Formula, Symmetry, Theory, Mean interband ε2 from 800 to 2500 nm
BaPtSn3, I4mm, r2SCAN, 28
NbNiRhCu, I-4m2, r2SCAN, 26
Zr2SiSb3, P-4m2, r2SCAN, 18
YScIn2, P4/mmm, r2SCAN, 25
Nb3RuIr2, Cmmm, r2SCAN, 20
Nb7Zn6, R-3m, r2SCAN, 57
Pt2Ag5Au4, P2/m, r2SCAN, 34
NbCo2Ru, P4/mmm, r2SCAN, 41
Pd7Al2Si2, Imm2, r2SCAN, 39
Zr2TiAs2, P4/mbm, r2SCAN, 42
LaVNiP2, I-4m2, r2SCAN, 23
tungsten digermanide, Pnma, r2SCAN, 8.4
Ta3IrN, Cmcm, r2SCAN, 45
Ca3Ir3Zn, Cmcm, r2SCAN, 23
Ni6RhPt, P4/mmm, r2SCAN, 37
Mg4ZnGa3, P4/mmm, r2SCAN, 59
Y3RhAg2In3, P-62m, r2SCAN, 29
CaIr2Ge2, I4/mmm, r2SCAN, 14
Ti4Ir3Cu, Fmmm, r2SCAN, 44
ZrCrMn, Imma, r2SCAN, 40
YRuB2, Pnma, r2SCAN, 22
Pd3Ag2Al, Cmmm, r2SCAN, 27
LaYCo2Sn2C, Cm, r2SCAN, 22
Ta2Mo3, R-3m, r2SCAN, 42